Simulation summary

PBE gives antiperovskite ZnCo3C an E_f of -0.04 eV/atom. PBE gives TaNbS5 (Pmm2) (remark: doubtful: it relaxed to a cell whose proportions differ from the given one's by over 8%) an E_f of -0.79 eV/atom. PBEsol gives trigonal CdHg5Te6 (P31m) an E_f of -0.17 eV/atom. PET-OMat-S (machine-learned potential) predicts that monoclinic Fe3Pt2Pd3Cu4 (P2/m) (remark: not the ground state) has an E_f of -0.08 eV/atom. LDA predicts that tetragonal HfW2CrN2 (P4mm) has an E_f of -0.90 eV/atom. PBE+D3(BJ) predicts that monoclinic YTaCl8 (P2) has an E_f of -1.77 eV/atom. LDA gives monoclinic GePb3 (P2/m) an E_f of 0.11 eV/atom. LDA predicts that Ga2B2N3As (P-6m2) has an E_f of 0.13 eV/atom. PBE gives monoclinic Al2TaNbO8 (Cm) an E_f of -2.87 eV/atom. PBE predicts that cubic Sr2WReO6 (Fm-3m) (remark: doubtful: it includes the strain energy of another functional's geometry) has an E_f of -2.24 eV/atom. r²SCAN gives BiAlO2Te (I4mm) an E_f of -1.38 eV/atom. PET-OMAD-S (machine-learned potential) predicts that hexagonal ScMgGe (P63/mmc) has an E_f of -0.49 eV/atom.